Computed values

GGA-PBEsol gives a (001) slab of In3 Pt2 Y2 in C2/m (20.3 Å thick film) a surface energy of 1.14 J/m².

PET-MAD-S 1.6 (machine-learned potential) gives a (110) slab of Ca1 N1 Rh1 in P4/mmm (5.0 Å thick film) a surface energy of 0.79 J/m².

HSE06 gives the (001) surface of MoAl2 in Cmcm (5.5 Å film) (remark: doubtful: it includes the strain energy of another functional's geometry) a surface energy of 2.49 J/m².

GGA-PBEsol gives a (010) slab of dimolybdenum carbide in Pnnm (13.0 Å thick film) a surface energy of 3.36 J/m².

mBEEF gives the (100) surface of Hf2PdGe2 in P4/mbm (9.8 Å film) (remark: doubtful: it includes the strain energy of another functional's geometry) a surface energy of 1.86 J/m².

GGA-PBEsol predicts that a (10-10) slab of La1 Li2 Na1 P2 in P-3m1 (11.1 Å thick film) has a surface energy of 1.25 J/m².

PET-OMat-S (machine-learned potential) gives a (001) slab of In1 Pd8 Sn2 in Immm (6.1 Å thick film) a surface energy of 1.24 J/m².

HSE06 predicts that a (11-20) slab of Pd1 Sb1 Sr1 in P-6m2 (4.5 Å thick film) (remark: doubtful: it includes the strain energy of another functional's geometry) has a surface energy of 0.83 J/m².

GGA-PBEsol predicts that a (001) slab of Hg1 K1 S1 in C2/m (14.2 Å thick film) has a surface energy of 0.17 J/m².

MACE-MPA-0 (machine-learned potential) gives the (11-20) surface of Ti6NO2 in P-31m (5.1 Å film) a surface energy of 2.18 J/m².

r²SCAN predicts that a (110) slab of Co1 Ge1 Ru1 Ti1 in F-43m (4.2 Å thick film) (remark: doubtful: it includes the strain energy of another functional's geometry) has a surface energy of 1.95 J/m².

MACE-MPA-0 (machine-learned potential) gives the (100) surface of La2Ni2Zn in Immm (6.5 Å film) a surface energy of 0.92 J/m².

r²SCAN gives a (11-20) slab of In1 Zr2 in P63/mmc (10.0 Å thick film) a surface energy of 1.55 J/m².

GGA-PBEsol gives the (11-20) surface of Ac2S2Te in P-3m1 (9.7 Å film) a surface energy of 0.69 J/m².

LDA (VWN) predicts that a (111) slab of L12 Cu3Zn (8.4 Å thick film) (remark: doubtful: it includes the strain energy of another functional's geometry) has a surface energy of 1.65 J/m².

HSE06 gives a (0001) slab of Al6 Ni1 in R-3 (11.2 Å thick film) (remark: doubtful: it includes the strain energy of another functional's geometry) a surface energy of 0.85 J/m².

GGA-PBEsol predicts that a (100) slab of Ba1 Ga2 Ge2 in I4/mmm (17.8 Å thick film) has a surface energy of 0.62 J/m².

GGA-PBEsol predicts that a (001) slab of Au8 Rh1 in I4/mmm (4.1 Å thick film) has a surface energy of 1.39 J/m².

GGA-PBEsol gives a (100) slab of Mo7 V5 in C2/m (12.9 Å thick film) a surface energy of 3.10 J/m².

r²SCAN predicts that a (100) slab of Ba2 Ca4 Sr3 in C2/m (8.3 Å thick film) has a surface energy of 0.47 J/m².

GGA-PBEsol gives the (110) surface of WO2 in Fm-3m (8.6 Å film) a surface energy of 1.32 J/m².

r²SCAN gives a (010) slab of Ge3 Se4 in C2/m (3.7 Å thick film) a surface energy of 0.18 J/m².

GGA-PBEsol gives a (010) slab of Au2 Ga1 Sn2 in Cmc21 (19.4 Å thick film) a surface energy of 0.57 J/m².

r²SCAN gives the (010) surface of GaTaO4 in Pbcn (5.8 Å film) a surface energy of 0.72 J/m².